{"formula": "Hf8C4N", "sg": "R-3m, no. 166", "xc": "r²SCAN", "electric field gradient Vzz at N [×10²¹ V/m²]": -0.69, "EFG asymmetry parameter η at the N site": 0.00, "magnitude of the N quadrupole coupling constant [MHz]": 0.340, "N NQR frequency ν_NQR (highest line) [MHz]": 0.255}
{"formula": "YNiCu2Ga4", "sg": "R-3m, no. 166", "xc": "r²SCAN", "electric field gradient Vzz at Cu [×10²¹ V/m²]": -0.07, "EFG asymmetry parameter η at the Cu site": 0.00, "magnitude of the Cu quadrupole coupling constant [MHz]": 0.388, "Cu NQR frequency ν_NQR (highest line) [MHz]": 0.194}
{"formula": "YNb4S8", "sg": "P6_3/mmc, no. 194", "xc": "r²SCAN", "electric field gradient Vzz at Y [×10²¹ V/m²]": -9.22, "EFG asymmetry parameter η at the Y site": 0.00}
{"formula": "Pd2Ag5", "sg": "C2/m, no. 12", "xc": "r²SCAN", "electric field gradient Vzz at Pd [×10²¹ V/m²]": -0.55, "EFG asymmetry parameter η at the Pd site": 0.83, "magnitude of the Pd quadrupole coupling constant [MHz]": 8.81, "Pd NQR frequency ν_NQR (highest line) [MHz]": 2.40}
{"formula": "Sc2HfPd3Ge3", "sg": "Amm2", "xc": "r²SCAN", "electric field gradient Vzz at Sc [×10²¹ V/m²]": 0.51, "EFG asymmetry parameter η at the Sc site": 0.35, "magnitude of the Sc quadrupole coupling constant [MHz]": 2.72, "Sc NQR frequency ν_NQR (highest line) [MHz]": 0.576, "electric field gradient Vzz at Hf [×10²¹ V/m²]": -3.21, "EFG asymmetry parameter η at the Hf site": 0.85}
{"formula": "Ra2InO3Br", "sg": "P4/nmm, no. 129", "xc": "r²SCAN", "electric field gradient Vzz at In [×10²¹ V/m²]": 1.95, "EFG asymmetry parameter η at the In site": 0.00, "magnitude of the In quadrupole coupling constant [MHz]": 36.3, "In NQR frequency ν_NQR (highest line) [MHz]": 6.06, "electric field gradient Vzz at Br [×10²¹ V/m²]": 4.81, "EFG asymmetry parameter η at the Br site": 0.00}
{"formula": "Ca4Ag2AuIn", "sg": "R-3m", "xc": "r²SCAN", "electric field gradient Vzz at In [×10²¹ V/m²]": -1.51, "EFG asymmetry parameter η at the In site": 0.00, "magnitude of the In quadrupole coupling constant [MHz]": 28.2, "In NQR frequency ν_NQR (highest line) [MHz]": 4.70}
{"formula": "FrKMnCl4", "sg": "P2_1/m, no. 11", "xc": "r²SCAN+U+rVV10", "electric field gradient Vzz at Fr [×10²¹ V/m²]": 7.87, "EFG asymmetry parameter η at the Fr site": 0.68, "electric field gradient Vzz at K [×10²¹ V/m²]": -1.21, "EFG asymmetry parameter η at the K site": 0.86, "magnitude of the K quadrupole coupling constant [MHz]": 1.77, "K NQR frequency ν_NQR (highest line) [MHz]": 0.990}
{"formula": "HfZr3As2P2", "sg": "P3m1, no. 156", "xc": "r²SCAN", "electric field gradient Vzz at Hf [×10²¹ V/m²]": -7.63, "EFG asymmetry parameter η at the Hf site": 0.00, "magnitude of the Hf quadrupole coupling constant [MHz]": 622, "Hf NQR frequency ν_NQR (highest line) [MHz]": 133}
{"formula": "Tl2SrP2O6", "sg": "C2/m", "xc": "r²SCAN", "electric field gradient Vzz at P [×10²¹ V/m²]": -0.91, "EFG asymmetry parameter η at the P site": 0.49}
{"formula": "CaLaNi4Si2", "sg": "P-6m2, no. 187", "xc": "r²SCAN", "electric field gradient Vzz at Ca [×10²¹ V/m²]": -3.49, "EFG asymmetry parameter η at the Ca site": 0.00, "magnitude of the Ca quadrupole coupling constant [MHz]": 3.44, "Ca NQR frequency ν_NQR (highest line) [MHz]": 0.737, "electric field gradient Vzz at La [×10²¹ V/m²]": -19.8, "EFG asymmetry parameter η at the La site": 0.00}
{"formula": "HoCoSi", "sg": "Pnma, no. 62", "xc": "r²SCAN", "electric field gradient Vzz at Co [×10²¹ V/m²]": 4.84, "EFG asymmetry parameter η at the Co site": 0.95, "magnitude of the Co quadrupole coupling constant [MHz]": 49.2, "Co NQR frequency ν_NQR (highest line) [MHz]": 9.52, "electric field gradient Vzz at Si [×10²¹ V/m²]": 1.55, "EFG asymmetry parameter η at the Si site": 0.35}
{"formula": "Na2MnScS4", "sg": "P2/m", "xc": "r²SCAN", "electric field gradient Vzz at Mn [×10²¹ V/m²]": 1.63, "EFG asymmetry parameter η at the Mn site": 0.33, "magnitude of the Mn quadrupole coupling constant [MHz]": 13.0, "Mn NQR frequency ν_NQR (highest line) [MHz]": 3.83, "electric field gradient Vzz at Sc [×10²¹ V/m²]": -1.39, "EFG asymmetry parameter η at the Sc site": 0.12}
{"formula": "MoIrSi", "sg": "Pnma", "xc": "r²SCAN", "electric field gradient Vzz at Mo [×10²¹ V/m²]": -5.62, "EFG asymmetry parameter η at the Mo site": 0.50, "magnitude of the Mo quadrupole coupling constant [MHz]": 2.99, "Mo NQR frequency ν_NQR (highest line) [MHz]": 0.858, "electric field gradient Vzz at Si [×10²¹ V/m²]": -0.94, "EFG asymmetry parameter η at the Si site": 0.71}
{"formula": "Na2SnF4", "sg": "C2/c, no. 15", "xc": "r²SCAN", "electric field gradient Vzz at Na [×10²¹ V/m²]": 1.04, "EFG asymmetry parameter η at the Na site": 0.58, "magnitude of the Na quadrupole coupling constant [MHz]": 2.60, "Na NQR frequency ν_NQR (highest line) [MHz]": 1.37, "electric field gradient Vzz at Sn [×10²¹ V/m²]": -26.2, "EFG asymmetry parameter η at the Sn site": 0.32}
{"formula": "calcium sulphite", "sg": "P2_1/c, no. 14", "xc": "r²SCAN", "electric field gradient Vzz at Ca [×10²¹ V/m²]": -1.96, "EFG asymmetry parameter η at the Ca site": 0.74, "magnitude of the Ca quadrupole coupling constant [MHz]": 1.93, "Ca NQR frequency ν_NQR (highest line) [MHz]": 0.390, "electric field gradient Vzz at S [×10²¹ V/m²]": -20.9, "EFG asymmetry parameter η at the S site": 0.03}